When a neutral Sn antisite on the Ge site (site 3 of 11) in trigonal Sn₃Ge₁₁Si₂ (P3m1, No. 156) (48-atom cell, from the pure elements) is calculated with DFT-PBEsol, the formation energy is 0.08 eV.
We ran DFT-HSE06 on the neutral C interstitial in tetragonal Y₂ScZn (P4mm, No. 99) (32-atom cell, from the pure elements) (remark: doubtful: it includes the strain energy of another functional's geometry) and found that its formation energy is -1.32 eV.
We ran DFT (LDA) on a neutral O vacancy (next to 1 Ga) in ScInGa2O6 (Cm) (30-atom cell, from the pure elements) (remark: doubtful: it includes the strain energy of another functional's geometry) and found that its formation energy is 4.84 eV.
We ran SevenNet-l3i5 (machine-learned potential) on a neutral O interstitial in trigonal BaOsBiO₆ (P312, No. 149) (27-atom cell, from the pure elements) and found that its formation energy is 0.54 eV.
When a neutral Te-site vacancy (site 1 of 4) in monoclinic WMo₃S₄Te₄ (Cm, No. 8) (24-atom cell, from the pure elements) is calculated with rVV10, the formation energy is 1.96 eV.
When a neutral Ge-on-Mg antisite (site 2 of 3) in Sr2Mg4InGe3 (P-4m2) (30-atom cell, from the pure elements) is calculated with DFT-PBEsol, the formation energy is 0.98 eV.
We ran r2SCAN+D3(BJ)-ATM+SOC on a neutral Y antisite on the In site in trigonal Y₃PdAuAgIn₃ (P3, No. 143) (27-atom cell, from the pure elements) (remark: doubtful: it includes the strain energy of another functional's geometry) and found that its formation energy is 0.87 eV.
When a neutral Mg antisite on the Ca site in trigonal CaMgIn (P31m, No. 157) (27-atom cell, from the pure elements) is calculated with SevenNet-l3i5 (machine-learned potential) (remark: doubtful: it relaxed to a cell whose proportions differ from the given one's by over 8%), the formation energy is 0.88 eV.